Simulation summary

| compound | space group | case | functional | d_min(C–N), q = -3 [Å] | magnitude of the C displacement from its lattice site for defect charge -3 [Å] |
|---|---|---|---|---|---|
| Al7BN8 | Cm, #8 | C on the Al site (C_Al), ordered alloy, Wyckoff position 4b, coordinated by 4 N at an average distance of 1.90 Å | DD-RSH-CAM | 1.28 | 1.95 |